## YAlGe (P63/mmc)
r2SCAN, with independent particles results
film's extinction coefficient k at 365 nm: 2.52
film's refractive index n at 365 nm: 2.68

## Ti2YO5 (Pmn2_1)
r2SCAN+U with the gap of HSE06, with independent particles results
film's extinction coefficient k at 365 nm: 0.07
film's refractive index n at 365 nm: 2.06

## Ru4Zr2ScEr (P4/mmm)
r2SCAN, with independent particles results
film's extinction coefficient k at 365 nm: 2.48
film's refractive index n at 365 nm: 3.74

## Sn2Ag3Ge3P6 (I-43m)
r2SCAN with the gap of HSE06, with independent particles results
film's extinction coefficient k at 365 nm: 2.67
film's refractive index n at 365 nm: 3.81